First-principles data

r2SCAN run on nitrogen vacancy with added hydrogen near the interface between Si3N4 and (001) silicon, 2.1 angstroms inside the Si3N4 (amorphous) from interface 1 (remark: one site in one model; the defect moves or rebonds away from this site; this method missed its lab check) finished: equilibrium Si-H bond length, charge state 0 = 1.474 angstrom, harmonic Si-H stretch frequency at charge 0 = 2250 1/cm, anharmonic Si-H stretch vibration wavenumber, q = 0 = 2181 1/cm, harmonic Si-D bond-stretching wavenumber, charge state q = 0 = 1619 1/cm, anharmonic Si-D stretch wavenumber at charge state 0 = 1583 1/cm
r2SCAN run on V_O + 2H defect close to the interface of HfO2/SiO2 on Si0.75Ge0.25(001) strained to match Si, 1.3 Å deep in amorphous SiO2, taking interface 1, its contact with the top (001) face of Si0.75Ge0.25, as the origin (remark: one site in one model; this method missed its lab check) finished: equilibrium Si-H bond length, charge state 0 = 1.476 angstrom, harmonic Si-H stretch frequency at charge 0 = 2240 1/cm, anharmonic Si-H stretch vibration wavenumber, q = 0 = 2171 1/cm, harmonic Si-D bond-stretching wavenumber, charge state q = 0 = 1612 1/cm, anharmonic Si-D stretch wavenumber at charge state 0 = 1576 1/cm